Formula, Space group, Case, Method, Remark, Result, expt.
ordered Cd₀.₁₂₅Hg₀.₁₂₅Zn₀.₇₅Te, Cm, -, Stillinger-Weber (force field), -, V/N 30 Å^3/atom, -
strontium monoselenide, Pm-3m, same cell size and shape as BaSe, r²SCAN, -, hole eff. mass (directional harmonic avg.) 0.428 m₀, -
InTi₄N₃, P6₃/mmc, -, r²SCAN, -, elastic modulus C44 139.4 GPa; Voigt-Reuss-Hill Poisson ratio ν_VRH 0.216; polycrystalline P-wave velocity 8.001 km s⁻¹; aggregate shear-wave velocity VS 4.817 km s⁻¹; Debye temperature from elastic constants 695.5 K, -
thallium lead triiodide, Pnma, -, evGW0@PBEsol, -, computed band gap Eg 3.2 eV, TlPbI3 (perovskite-like): band gap 2.3 eV
Zr₃VHfS₁₀, P3m1, -, rev-vdW-DF2, -, V/N 21 Å^3/atom, -
ScInGe₂O₇, C2, -, revTPSS, -, conduction-band effective mass 0.36 m₀, -
In₂Ag₃Cu₃, R-3m, -3% biaxial strain parallel to (10-10), GGA-PBEsol, doubtful, elastic strain energy 13.38 meV atom⁻¹, -
titanium(II) selenide, Pnma, -, GGA-PBEsol, -, DOS within ~0.4 eV of EF 0.618 states/eV per atom, -
ZrSiSe₄, I4₁/amd, -, GGA-PBEsol, -, hole eff. mass (directional harmonic avg.) 0.842 m₀, -
ZnNi₂AgSc₄, R-3m, -, DFT-LDA, doubtful: it includes the strain energy of another functional's geometry, E_f -0.4 eV/atom, -
copper thiochromite, I4₁/amd, "+2% (001) biaxial strain, out-of-plane dimension fixed", GGA-PBEsol, -, nearest-neighbor distance averaged over all atoms 2.292 Å; minimum distance from S to its nearest neighbors 2.262 Å; maximum first-shell bond length around sulfur 2.380 Å, -
GaCo₄Mn₃, I4/mmm, -, r²SCAN, -, DOS within ~0.4 eV of EF 0.828 states/eV per atom; spin polarization near EF 22.02 %; maximum atom-resolved spin moment 3.092 Bohr magnetons; E − E(P4/mmm ordering) 11.09 meV atom⁻¹, -
Hg3Cd2S5, R3m, -, HSE, doubtful: it includes the strain energy of another functional's geometry, E_f -0.3 eV/atom, -
ordered Ag₂Sn₀.₅Si₀.₅S₃, Cm, -, HISS, -, V/N 23 Å^3/atom, -
tungstia, P-42₁m, -, optB88-vdW, doubtful, conduction-band effective mass 0.35 m₀, "WO3 (P21/c): electron mass 0.9 m_e (298 K, approximate value)"
AlTi₂BaO₆, Cm, -, optB88-vdW, -, magnetic moment per atom 0.1 μB per atom, -